[RPBE//r²SCAN+rVV10] 5-fold site of α-AlF3(01-12), ligand transfer F* + Zn(C2H5)2 → C2H5* + ZnF(C2H5), which hands C2H5 to a top Al atom (originally bonded to 5 F), 1.92 nm² cell (remark: not checked against measurements): adsorption energy before reaction (negative if bound) = 0.47 eV, reaction energy (from the separated reactants to the adsorbed products, before desorption) = 1.06 eV, reaction energy (from the separated reactants to the separated products, in the surface's lowest form found) = 1.65 eV